## SnSi₂Ge₃ (Imm2)
GFN1-xTB (tight binding) results
lowest ω_opt(Γ) (< 0 if imaginary): 51.68 cm^-1

## Sr₂NbTiO₆ (P4/mmm)
MACE-MPA-0 (machine-learned potential) results
lowest ω_opt(Γ) (< 0 if imaginary): -71.10 cm^-1

## Cs2O (R-3m), -3% biaxial strain in the (0001) plane, other dimensions held
PBE results
lowest ω_opt(Γ) (< 0 if imaginary): 47.94 cm^-1

## B2PN, sheet
PBEsol results
lowest ω_opt(Γ) (< 0 if imaginary): 105.1 cm^-1

## trigonal Se (P3221), -0.8% biaxial strain in the (10-10) plane
PBEsol+D3(BJ) results
lowest ω_opt(Γ) (< 0 if imaginary): 128.8 cm^-1

## AgAl (P-6m2)
SevenNet-0 (machine-learned potential) results
lowest ω_opt(Γ) (< 0 if imaginary): 111.9 cm^-1

## KLaHf₂O₆ (P4/mmm)
SevenNet-l3i5 (machine-learned potential) results
lowest ω_opt(Γ) (< 0 if imaginary): -79.08 cm^-1

## BaSrHfTiO₆ (Pmmm)
MACE-MPA-0+D3(BJ) (machine-learned potential) results
lowest ω_opt(Γ) (< 0 if imaginary): -251.0 cm^-1